DFT results

Within PET-OMAD-S+D3(BJ) (machine-learned potential), a 2D sheet of hexagonal PbHgSeTe in P63mc (number of layers: 2) is found to have a cleavage energy of 0.49 J/m².
Within PBE, LuAuGe in P63mc (remark: doubtful) is found to have a DOS within ~0.2 eV of E_F of 0.153 states/eV per atom.